monoclinic RuAsSe in #4 / DFT-r2SCAN / bulk modulus divided by modulus of rigidity 1.47 / longitudinal speed of sound 5.92 km/s / transverse wave speed c_T 3.54 km/s / average acoustic velocity 3.92 km/s / Θ_D 447 K / κ_min 1.1 W m⁻¹ K⁻¹